Calculated properties

r²SCAN+rVV10 gives a Ge atom (bonded to 4 F) of gaseous germanium tetrafluoride (GeF4) (isolated molecule) a germanium–fluorine bond length of 1.69 Å.